DFT results

We ran r2SCAN on Fr3(B12H12)Cl (R-3m, #166) and found that its mean atomic volume is 13.7 A^3/atom.
When Cs2ZnPH (P21/m, #11) is calculated with r2SCAN+rVV10, the mean atomic volume is 29.3 A^3/atom.
We ran r2SCAN on Ba2TmO3F (P4/nmm) and found that its mean atomic volume is 18.0 A^3/atom.
We ran r2SCAN on NiCu2Al3 (P4/mmm) and found that its mean atomic volume is 12.5 A^3/atom.